DFT results

Q: What does r2SCAN give for intermetallic CaLaIrCu (Amm2)?
A: The calculated bandgap energy is 0.00 eV.

Task: estimate the PBEsol result for intermetallic Yb2AgAuIn4 (Amm2).
Answer: polycrystalline transverse sound velocity 1.814 km/s and Debye temperature Θ_D from the average sound velocity 212.6 K

Q: What does PET-OMat-S (machine-learned potential) give for intermetallic Mo2Co3Pt4 (C2/m)?
A: The incompressibility is 231 GPa.

Q: What does PBEsol give for a slab cut parallel to the (100) plane of intermetallic NiAl2 (film thickness ~13 Å, {111}-oriented with respect to the parent cubic axes, In in place of the outermost Al) (remark: doubtful: the cells may differ in a second way, such as a distortion that only some of them made, so their differences needn't come from the stated change)?
A: The N(E) within ~0.2 eV of E_F is 0.459 states/eV per atom.